Computed values

[DFT-r2SCAN] ZrTa3Si2 (Pmc21), +3% biaxial strain in the (001) plane: density of states within about 0.4 eV of the Fermi level = 0.556 states/eV per atom
[optB88-vdW] Mo1 S8 V2 W1 (Pmm2), +3% equibiaxial strain in (010) (remark: doubtful): density of states within about 0.4 eV of the Fermi level = 0.463 states/eV per atom
[DFT-r2SCAN] Hf1 N3 Ti1 Zr1 (C2/m), +1% equibiaxial strain in (001): density of states within about 0.4 eV of the Fermi level = 0.307 states/eV per atom, energy relative to the unstrained cell = 3.201 meV/atom, mean in-plane stress, positive in tension = 4.716 GPa
[DFT-PBE] Co1 Mo2 Ni1 P2 (P-62m), P = 4.5 GPa: density of states within about 0.4 eV of the Fermi level = 0.621 states/eV per atom
[PBE+U] Nb1 O4 V1 (Pmn2_1), uniaxial [010] strain of +2.25%: density of states within about 0.4 eV of the Fermi level = 0.218 states/eV per atom, spin polarisation near the Fermi level = 56.73 %, largest spin moment on one atom = 1.806 μB
[DFT-PBE] Hf1 N3 Nb1 Zr1 (P-3m1), uniaxial [11-20] strain of -2%: density of states within about 0.4 eV of the Fermi level = 0.383 states/eV per atom, energy relative to the unstrained cell = 4.661 meV/atom, uniaxial stress, positive in tension = -6.591 GPa
[DFT-PBE] V2TaNbO8 (C2/m): density of states within about 0.4 eV of the Fermi level = 0.516 states/eV per atom, spin polarisation near the Fermi level = 87.52 %, largest spin moment on one atom = 1.678 μB
[DFT (LDA)] Co8 Ge1 Si7 (Cm): density of states within about 0.4 eV of the Fermi level = 0.595 states/eV per atom, spin polarisation near the Fermi level = -0.95 %, largest spin moment on one atom = 0.041 μB
[DFT-PBEsol] Sn2Ta4C3Ge3 (P3m1): density of states within about 0.4 eV of the Fermi level = 0.579 states/eV per atom
[DFT (LDA)] ZrNbO4 (C2/m): density of states within about 0.4 eV of the Fermi level = 0.141 states/eV per atom
[SCAN] O8 Ti1 V1 W2 (Pmmm) (remark: doubtful): density of states within about 0.4 eV of the Fermi level = 0.587 states/eV per atom
[DFT-PBEsol] fcc nickel, antiferromagnetic order between adjacent (001) planes (remark: doubtful): density of states within about 0.4 eV of the Fermi level = 2.107 states/eV per atom
[DFT-PBEsol] C1 Ge6 Si5 (P3m1), -2.4% equibiaxial strain in (11-20): density of states within about 0.4 eV of the Fermi level = 0.099 states/eV per atom, energy relative to the unstrained cell = 14.17 meV/atom, mean in-plane stress, positive in tension = -4.838 GPa
[DFT-PBE] Ce1 N1 O4 (I4_1/amd) (remark: doubtful): density of states within about 0.4 eV of the Fermi level = 0.749 states/eV per atom, spin polarisation near the Fermi level = 95.50 %
[DFT-PBE] Nb3 O8 Ru1 (Immm): density of states within about 0.4 eV of the Fermi level = 0.288 states/eV per atom
[DFT-PBE] O8 Ru3 Ti1 (Immm): density of states within about 0.4 eV of the Fermi level = 0.636 states/eV per atom
[DFT-PBE] CoNiSi4 (R-3m), -2.4% uniaxial strain along [0001]: density of states within about 0.4 eV of the Fermi level = 0.218 states/eV per atom, energy relative to the unstrained cell = 6.636 meV/atom, uniaxial stress, positive in tension = -6.762 GPa
[DFT-r2SCAN] C6 Yb1 (P6_3/mmc), -0.75% equibiaxial strain in (0001): density of states within about 0.4 eV of the Fermi level = 0.304 states/eV per atom, energy relative to the unstrained cell = 3.016 meV/atom, mean in-plane stress, positive in tension = -6.237 GPa
[DFT-r2SCAN] CuCo2S4 (Fd-3m): density of states within about 0.4 eV of the Fermi level = 0.427 states/eV per atom
[DFT-r2SCAN] As2 Cl2 Nb1 V1 (P2/m), +3% equibiaxial strain in (010) (remark: doubtful: the average over energy may be far from the value at the Fermi level itself, and can even change the other way): density of states within about 0.4 eV of the Fermi level = 0.333 states/eV per atom
[rev-vdW-DF2] C1 Ge1 Si2 (P3m1), +2.25% [1-100] uniaxial strain, lateral dimensions fixed: density of states within about 0.4 eV of the Fermi level = 0.218 states/eV per atom
[LDA+SOC] C1 Ge3 Si8 (Cm), -4.5% [100] uniaxial strain, lateral dimensions fixed: density of states within about 0.4 eV of the Fermi level = 0.091 states/eV per atom
[LAK] Co1 Ni1 Si8 W2 (P2/m): density of states within about 0.4 eV of the Fermi level = 0.254 states/eV per atom
[rVV10] Nb6SiC2N3 (Amm2): density of states within about 0.4 eV of the Fermi level = 0.521 states/eV per atom